Computed values

HfZrO4 (Pc), W on Hf's site next to Y on Hf's site, polar orthorhombic phase, Hf and Zr in alternate (001) planes, charge 0, spin 1/2, about C1 symmetry, nucleus: Zr with 7 O at 2.02 to 2.27 Å, 3.41 Å from the atom with the most spin by r2SCAN on HSE06 geometries (remark: hardly checked against measurements for such a metal; the isotropic part is numerically unsure by about 3 MHz; the isotropic part lacks core polarization; in a test radical the isotropic part was over 25% off the all-electron value) => isotropic ⁹¹Zr hyperfine coupling a -5.19 MHz
wurtzite AlN (P63mc), Zr on Al's site next to Zr on Al's site, charge -1, spin 1/2, about Cs symmetry, nucleus: Zr with 5 N at 2.11 to 2.62 Å, part of the defect and with the most spin by PBEsol on HSE06 geometries (remark: hardly checked against measurements for such a metal; much of the isotropic part may be the PAW potential's error; the isotropic part is numerically unsure by about 3 MHz; the orbital term is left out, and may be large; the isotropic part lacks core polarization) => isotropic ⁹¹Zr hyperfine coupling a 14.9 MHz
baddeleyite (ZrO₂), C_O–Al_Zr center, charge +2, spin 1/2, on the O site with 3 Zr at a mean 2.09 Å, about C1 symmetry, nucleus: Zr with 6 O at 2.02 to 2.29 Å and 1 C at 2.63 Å, 2.63 Å from the atom with the most spin by r2SCAN on HSE06 geometries (remark: the isotropic part is numerically unsure by about 3 MHz; the isotropic part lacks core polarization; in a test radical the isotropic part was over 25% off the all-electron value) => isotropic ⁹¹Zr hyperfine coupling a 7.00 MHz
C (Fd-3m), Zr on C's site, charge +1, spin 1/2, about Cs symmetry, nucleus: Zr with 12 C at 1.90 to 2.65 Å, part of the defect, 1.9 Å from the atom with the most spin by PBEsol on HSE06 geometries (remark: the isotropic part is numerically unsure by about 3 MHz; the isotropic part lacks core polarization) => isotropic ⁹¹Zr hyperfine coupling a 29.2 MHz
periclase (MgO), point defect Zr_Mg, charge 0, spin 1, about D4h symmetry, nucleus: Zr with 6 O at 2.21 to 2.28 Å, part of the defect and with the most spin by HSE06 (remark: hardly checked against measurements for such a metal; much of the isotropic part may be the PAW potential's error; the isotropic part is numerically unsure by about 3 MHz; the orbital term is left out, and may be large; the isotropic part lacks core polarization) => isotropic ⁹¹Zr hyperfine coupling a 119 MHz
zircon-type ZrSiO₄, Al_Si–Al_Si center, charge -1, spin 1/2, about Cs symmetry, nucleus: Zr with 8 O at 2.08 to 2.32 Å, 2.22 Å from the atom with the most spin by DD-PBE0 on HSE06 geometries (remark: this charge is never the stable one; the isotropic part is numerically unsure by about 3 MHz; the isotropic part lacks core polarization) => isotropic ⁹¹Zr hyperfine coupling a 8.87 MHz
α-Al2O3 (R-3c), Y on Al's site next to Zr on Al's site, charge -1, spin 1, about C1 symmetry, nucleus: Zr with 6 O at 2.09 to 2.22 Å, part of the defect and with the most spin by HSE06 (remark: hardly checked against measurements for such a metal; much of the isotropic part may be the PAW potential's error; the isotropic part is numerically unsure by about 3 MHz; the orbital term is left out, and may be large; the isotropic part lacks core polarization) => isotropic ⁹¹Zr hyperfine coupling a 63.4 MHz
bixbyite Y₂O₃, Zr_Y–Si_Y center, charge +1, spin 1/2, on the Y site with 6 O at a mean 2.28 Å and the Y site with 6 O at a mean 2.28 Å, about C1 symmetry, nucleus: Zr with 6 O at 2.05 to 2.76 Å, part of the defect and with the most spin by PBEsol on HSE06 geometries (remark: hardly checked against measurements for such a metal; this charge is never the stable one; much of the isotropic part may be the PAW potential's error; the isotropic part is numerically unsure by about 3 MHz; the orbital term is left out, and may be large; the isotropic part lacks core polarization) => isotropic ⁹¹Zr hyperfine coupling a -138 MHz